DFT results

cubic Li3GdAg4 intermetallic (Im-3m) was studied in WC (remark: doubtful: it includes the strain energy of another functional's geometry), where its energy relative to the composition-weighted average of GdAg and LiAg in their Pm-3m forms equals 120.6 meV/atom.